[LAK on r2SCAN geometries] a-GaZnO (Ga:Zn = 1:5), O atom (bonded to 1 Ga and 3 Zn; 2.67 Å from the defect) at an O vacancy holding two H (charge +2; as one H on metal and a hydroxyl; the missing O was bonded to 4 Zn; nearest metals Zn at 2.1 Å, Zn at 2.2 Å, Zn at 2.3 Å, Zn at 2.8 Å and Zn at 3.7 Å) (remark: such values missed their lab check; a learned potential made the glass): quadrupole coupling C_Q of ¹⁷O = 2.38 MHz